Calculated properties

Calculations on BiCs2F6 (space group Fm-3m) with r2SCAN shifted to the HSE06 gap yield an ideal solar cell efficiency for a 0.5 μm thick absorber with direct absorption only of 3.4 %. With r2SCAN+rVV10 shifted to the HSE06 gap, we obtain for Br6Pu2Rb (space group P-31m) an ideal solar cell efficiency for a 0.5 μm thick absorber with direct absorption only of 5.1 %. Calculations on C12H12CdO6 (space group C2/c) with r2SCAN+rVV10 shifted to the HSE06 gap yield an ideal solar cell efficiency for a 0.5 μm thick absorber with direct absorption only of 1.9 %. Calculations on K2PbUBr8 (space group P2/m) with r2SCAN+U shifted to the HSE06 gap yield an ideal solar cell efficiency for a 0.5 μm thick absorber with direct absorption only of 3.5 %. Calculations on Cl10Cs4OOs2 (space group Pbca) with r2SCAN+rVV10 shifted to the HSE06 gap yield an ideal solar cell efficiency for a 0.5 μm thick absorber with direct absorption only of 14.9 %. With r2SCAN+rVV10 shifted to the HSE06 gap, we obtain for N2NaO8 (space group P-1) an ideal solar cell efficiency for a 0.5 μm thick absorber with direct absorption only of 14.6 %.